DFT results

PdZn15 (space group P-6m2) | r2SCAN | reflectivity at 450 nm 77 % | reflectivity at 550 nm 73 % | reflectivity at 633 nm 71 % | reflectivity at 650 nm 70 %
Bi₆TaO₁₂ (space group R3̄, rhombohedral) | r2SCAN | reflectivity at 450 nm 18 % | reflectivity at 550 nm 16 % | reflectivity at 633 nm 15 % | reflectivity at 650 nm 14 %
Ba3Ag2Sn7 (space group Cmmm) | r2SCAN | reflectivity at 450 nm 53 % | reflectivity at 550 nm 57 % | reflectivity at 633 nm 60 % | reflectivity at 650 nm 61 %
MgPd4Ag (space group Cmmm) | r2SCAN | reflectivity at 450 nm 54 % | reflectivity at 550 nm 59 % | reflectivity at 633 nm 62 % | reflectivity at 650 nm 63 %